Formula  Symmetry  Functional  Result
ScAmO3  Pnma  r²SCAN shifted to the HSE06 gap  refractive index along the a axis at 589 nm 2.19; n (E ∥ b, λ = 589 nm) 2.30; index of refraction along c at a wavelength of 589 nm 2.23
Cr2S2BrCl  Pmm2  r²SCAN+rVV10 shifted to the HSE06 gap  refractive index along the a axis at 589 nm 2.79; n (E ∥ b, λ = 589 nm) 4.09; index of refraction along c at a wavelength of 589 nm 2.53
Sr3Sn2VO9  C2/m  r²SCAN+U shifted to the HSE06 gap  refractive index at 589 nm in a direction 8° from the b axis 1.98; 589 nm refractive index for polarization 39° off the c-axis 1.98; real part of the refractive index at 589 nm with the electric field 39° off the a axis 2.08
C4H6S4  P21/c  r²SCAN+rVV10 shifted to the HSE06 gap  589 nm index of refraction with vibration direction approximately normal to (100) 2.23; 589 nm refractive index for polarization 4° off the c-axis 2.42; n (E ∥ b, λ = 589 nm) 3.10
K3DyY2S6  C2/m  r²SCAN+rVV10 shifted to the HSE06 gap  refractive index at 589 nm normal to the ab plane 2.16; n (E ∥ b, λ = 589 nm) 2.28; refractive index along the a axis at 589 nm 2.28
LiSeF5  Cc  r²SCAN shifted to the HSE06 gap  589 nm refractive index for polarization 43° off the c-axis 1.45; n (E ∥ b, λ = 589 nm) 1.56; real part of the refractive index at 589 nm with the electric field 21° off the a axis 1.57
Li4CuO3  Cc  r²SCAN shifted to the HSE06 gap  589 nm refractive index for polarization 7° off the c-axis 1.74; n (E ∥ b, λ = 589 nm) 1.90; 589 nm index of refraction with vibration direction approximately normal to (100) 1.98
LiNiO2 (lithium nickel dioxide)  C2/m  r²SCAN+U shifted to the HSE06 gap  589 nm refractive index for polarization 28° off the c-axis 2.27; real part of the refractive index at 589 nm with the electric field 50° off the a axis 2.64; n (E ∥ b, λ = 589 nm) 2.85